Ag1 F1 Na2 Po1 in P4/mmm by r2SCAN (remark: doubtful: the cell and its end members may not have kept one structure) => E_mix (ref. Na3PoF and Ag3PoF, both Pm-3m) -31.42 meV per atom